First-principles data

With DFT-r2SCAN, we obtain for ZrTaN [P4/mmm] a magnetic moment of 0.0 μB/atom. With DFT-r2SCAN, we obtain for NaMgZnBeScSe5 [Pm] a ΔH_f of -1.3 eV/atom. With DFT-r2SCAN, we obtain for Tb6ThSe8 [Cmmm] a volume of 26 A^3/atom. With DFT-r2SCAN, we obtain for the (132) surface of CaSc3O5 [Cmcm] an E_surf of 1.2 J/m^2. With a fit to the RPA's screening (on r2SCAN's bands), we obtain for MgCd4Te5 [I-4m2] a reciprocal screening length of 1.12 Å⁻¹. Calculations on the (103) surface of ordered In0.5Ga0.5As [P-42c] with r2SCAN+rVV10 yield an E_surf of 0.9 J/m^2. Calculations on a neutral Te vacancy in Ca16Si3Sb2Te7 [P1] with DFT-r2SCAN yield a net moment change per monovacancy (ΔM_vac) of 0.00 μB. With r2SCAN+rVV10, we obtain for Cs6RbSiAs7S15 [P1] a ΔH_f of -0.8 eV/atom. Calculations on an isolated Ag impurity in Ti16Ru15Ag [Fm-3m] with DFT-r2SCAN yield a dissolution energy of the dopant of 1.10 eV, an E_sol(dopant) at the solubility limit of 1.12 eV, a ΔV per solute atom of 4.3 Å³ and a solute-vacancy binding energy of 0.10 eV. Calculations on the (111) surface of Ge(SeO3)2 [Pa-3] with r2SCAN+rVV10 yield an E_surf of 0.9 J/m^2. With DFT-r2SCAN, we obtain for Pb5Hf4ZrO15 [R3c] a ΔH_f of -2.8 eV/atom. With DFT-r2SCAN, we obtain for Ba3Sb2O8 [R-3m] a mass density of 5.69 g cm⁻³, an energy above the lowest-energy combination of other phases of 60 meV atom⁻¹ and a cohesive energy (E_coh) of 4.91 eV/atom. Calculations on SrMnO4 [P2_1/c] with DFT-r2SCAN (remark: the magnetic order is undecided) yield a maximum magnetic moment on an individual atom of 0.77 μB, a net magnetization of 0.14 T and an energy of the lowest non-ferromagnetic order relative to the ferromagnetic state of 2 meV per magnetic atom. Calculations on Li2SrGeS4 [I-42m] with r2SCAN, without spin-orbit coupling, over all directions yield a CBM effective mass of 0.46 m0. With DFT-r2SCAN, we obtain for Tl7Sc9O24 [R-3] a ΔH_f of -2.5 eV/atom. Calculations on MoPd2 [P6_3/mmc] with DFT-r2SCAN yield a magnetic moment of 0.0 μB/atom. With DFT-r2SCAN, we obtain for HgZnGa3As3Se2 [Cm] a magnetic moment of 0.0 μB/atom. With DFT-r2SCAN, we obtain for Rb2Cu2TeS [P2_1/m] a magnetic moment of 0.0 μB/atom. Calculations on K4V2O7 [P2_12_12_1] with DFT-HSE06 yield a computed bandgap energy of 5.4 eV. Calculations on AgIn23Sb8S48 [Pm] with HSEsol yield a computed E_g^SOC of 0.98 eV, a mass density of 4.77 g cm⁻³ and an energy above the lowest-energy combination of other phases of 54 meV atom⁻¹. Calculations on HgMnTeO6 [P312] with r2SCAN+U yield a ΔH_f of -1.3 eV/atom. Calculations on a neutral Pt vacancy in TaPt5Be [P4/mmm] (Pt-rich) with DFT-r2SCAN yield an energy of formation of 1.3 eV. With DFT-r2SCAN, we obtain for Ti2Mo2C3As2 [P-3m1] a magnetic moment of 0.0 μB/atom. With DFT-r2SCAN, we obtain for YSn4Te2 [P-3m1] a ΔH_f of -0.6 eV/atom.